Formula, Case, Theory, Remark, Electronic reaction energy [eV], Reaction free energy with each gas at 1 bar (200 °C) [eV], Reaction free energy with each gas at 1 bar (300 °C) [eV], Reaction free energy with each gas at 1 bar (400 °C) [eV]
the reaction Co(CH2CHCH2)(CO)3(g) + 2 SiH3N(CH3)2(g) → CoSi2(s) + 5/2 C2H2(g) + 2 HCN(g) + 3 CO(g) + 8 H2(g), -, optB88-vdW//rev-vdW-DF2, "this method missed its lab check, putting depositions too far uphill", 11.80, 2.28, 0.65, -1.01
reaction Ni(dmap)2(g) + 2 Al(C2H5)3(g) → Ni(s) + 2 Al(C2H5)2(dmap)(g) + 2 C2H4(g) + H2(g), dmap: 1-dimethylamino-2-propoxide, optB88-vdW//rev-vdW-DF2, "this method missed its lab check, putting depositions too far uphill", -2.40, -3.72, -3.95, -4.18
the reaction MoF6(g) + 3/2 Si2H6(g) → Mo(s) + 3 SiF2(g) + 9/2 H2(g), -, rev-vdW-DF2, "this method missed its lab check, putting depositions too far uphill", -2.01, -5.49, -6.15, -6.81
the reaction Sc(Me-amd)Cp2(g) + 15/8 SiH2Cl2(g) → ScSi(s) + 5/2 CpH(g) + 7/8 SiHCl3(g) + 3/2 HCN(g) + 17/8 H2(g) + 1/4 N2(g) + 9/8 HCl(g), "Me-amd: N,N'-dimethylacetamidinate", rev-vdW-DF2, "this method missed its lab check, putting depositions too far uphill", 6.72, 2.57, 1.83, 1.10
"deposition of ZrSi2(s) from ZrBr4(g) and 4 SiH3CH3(g), releasing 2 SiBr2(g), 4 H2(g) and 4 CH4(g)", -, RPBE//rev-vdW-DF2, "this method missed its lab check, putting depositions too far uphill", 2.08, -0.58, -1.12, -1.66